1. CoCr4MnS8 in F-43m: r²SCAN distance between the nearest cobalt and sulfur atoms 2.30 Å, distance between the nearest manganese and sulfur atoms 2.36 Å, distance between the nearest chromium and sulfur atoms 2.41 Å